Simulation summary

Task: estimate the HSE12 result for the (11-20) face of Pb2CdSnSe4 [R3m] (10.5 Å thick layer).
Answer: computed band gap 1.23 eV

Task: estimate the HISS result for the (100) face of FrAuI2Cl [I4/mmm] (4.1 Å thick layer).
Answer: computed band gap 2.01 eV

Q: What does r2SCAN+rVV10 give for the (010) surface of In2MnZr2S6 [C2/m] (16.3 Å film) (remark: not the ground state)?
A: The computed band gap is 0.75 eV.

Q: What does DFT-HSE06 give for the (10-10) face of Ni7Cu2 [P-62m] (17.6 Å thick layer)?
A: The computed band gap is 0.00 eV.

Q: What does DFT-HSE06 give for a (110)-oriented film of MnFeAl2 (ca. 8 Å thick, outermost aluminum exchanged for indium)?
A: The computed band gap is 0.00 eV.

Q: What does DFT-PBEsol give for the (100) face of Ru6Pt [C2/m] (4.4 Å thick layer)?
A: The computed band gap is 0.00 eV.

Q: What does DFT-r2SCAN give for the (100) face of HfZrTi2As2 [I4mm] (7.5 Å thick layer)?
A: The computed band gap is 0.00 eV.

Q: What does HSE12 give for CaPtNiGe2 [F222]?
A: The computed band gap is 0.00 eV.

Q: What does HSEsol give for the (11-20) face of InAl3N2P2 [P3m1] (7.0 Å thick layer)?
A: The computed band gap is 1.63 eV.

Task: estimate the HSE03 result for the (001) face of TaIr2 [I41/amd] (12.0 Å thick layer).
Answer: computed band gap 0.00 eV

Task: estimate the DFT-HSE06 result for the (100) surface of YNbIr2Sb2 [Pmn21] (8.9 Å film).
Answer: computed band gap 0.34 eV

Task: estimate the DFT-HSE06 result for NiSnSb [R-3m].
Answer: computed band gap 0.00 eV

Task: estimate the HSE06+D3 result for a freestanding sheet of RhClI2 [C2/m] (1-layer-thick film).
Answer: computed band gap 2.50 eV

Task: estimate the r2SCAN+SOC result for Ta5Ga3 [I4/mcm].
Answer: computed band gap 0.00 eV

Q: What does DFT-HSE06 give for a (110)-oriented film of MnNi3Ga (approximately 8 Å thick, indexed in the ordered unit cell, with Au on the outermost Ni sites)?
A: The computed band gap is 0.00 eV.

Task: estimate the DFT-HSE06 result for the (100) face of Sn4GeTe5 [I4] (19.7 Å thick layer).
Answer: computed band gap 0.94 eV

Q: What does HISS give for CdHg2Se2Te [Cmc21]?
A: The computed band gap is 0.76 eV.

Task: estimate the DFT-HSE06 result for the (010) surface of Sr5N2S2 [C2/m] (4.9 Å film).
Answer: computed band gap 1.61 eV

Q: What does DFT-HSE06 give for the (101) face of HfTa5Mo4 [P4/mmm] (6.3 Å thick layer)?
A: The computed band gap is 0.00 eV.

Q: What does WC give for Ge2SnSiO8 [P-1]?
A: The computed band gap is 1.84 eV.

Task: estimate the r2SCAN+D3(BJ) result for Sr6LiMgIn4 [C2/m].
Answer: computed band gap 0.00 eV

Q: What does HSE06+D3 give for a freestanding sheet of CdI2-type SiS2 [P-3m1] (3L)?
A: The computed band gap is 2.27 eV.

Task: estimate the DFT-PBEsol result for the (10-11) face of Ti3Al [P63/mmc] (16.8 Å thick layer).
Answer: computed band gap 0.00 eV
Experimentally, bulk Ti3Al (P63/mmc) has a band gap of 0 eV (metallic, no gap).

Task: estimate the DFT-HSE06 result for AgS2 [Pa-3].
Answer: computed band gap 0.00 eV